[r²SCAN+rVV10 with HSE06 band edges] Mo(110) deposited on BeO(11−20): Schottky barrier height for electrons = 4.96 eV
[r²SCAN+rVV10 with HSE06 band edges] CsCl-type SmRh(100) contact to tetragonal ThOSe(001) (remark: this method failed a lab check: a barrier's change between two metals on one substrate; 4f levels left out): Schottky barrier height for electrons = -0.08 eV, Schottky barrier height for holes = 1.39 eV
[r²SCAN+rVV10 with HSE06 band edges] Pb(001) deposited on BaO-terminated BaTiO3(001): Schottky barrier height for electrons = 2.07 eV
[r²SCAN+rVV10 with HSE06 band edges] Sn(100) on ZrO2(−111) (baddeleyite structure): Schottky barrier height for electrons = 1.29 eV
[r²SCAN with HSE06 band edges] Hf5Si3–Si(111) interface, with segregated Se (remark: this method failed its lab check): Schottky barrier height for electrons = 0.46 eV, Schottky barrier height for holes = 0.66 eV
[r²SCAN with hybrid band edges] Hf0.7Ga0.3O1.13N0.48 gate dielectric on GaN (remark: a learned potential made the glass; this method failed a lab check: barrier for electrons): conduction-band offset ΔE_c (Hf0.7Ga0.3O1.13N0.48 minus GaN) = 1.214 eV
[r²SCAN+rVV10 with HSE06 band edges] fcc Al(100) contact to orthorhombic InGaN2(100) [wurtzite (11-20)] (remark: this method failed a lab check: a barrier's change between two metals on one substrate): Schottky barrier height for electrons = -0.30 eV, Schottky barrier height for holes = 1.90 eV
[r²SCAN with HSE06 band edges] Rh2Si–Si(001) interface, with segregated Al (remark: this method failed its lab check): Schottky barrier height for electrons = 0.65 eV, Schottky barrier height for holes = 0.47 eV